Calculated properties

An O atom (neighbours Ga at 1.86 Å (which has 5 O), In at 2.10 Å (5 O), In at 2.10 Å (5 O); 2.57 Å from the defect) at an O vacancy (charge 0; the missing O was bonded to 3 In and 1 Zn; nearest metals In at 1.4 Å, In at 2.0 Å, In at 2.7 Å, Zn at 2.7 Å and Ga at 3.1 Å) in non-crystalline InGaZnO4 formed by cooling at 3 kelvin per picosecond was studied in DFT (r2SCAN) (remark: such values missed their lab check; a learned potential made the glass; it may ionize in a larger cell), where its NQCC C_Q for ¹⁷O equals 5.67 MHz and its electric field gradient asymmetry parameter equals 0.18.